c-Si, Sc(i), charge +2, spin 1/2, about C3v symmetry, nucleus: Sc with 10 Si at 2.49 to 2.83 Å, part of the defect and with the most spin
functional: DD-PBE0 on HSE06 geometries
remark: not checked against measurements
quadrupole coupling eQVzz/h of ⁴⁵Sc: 6.82 MHz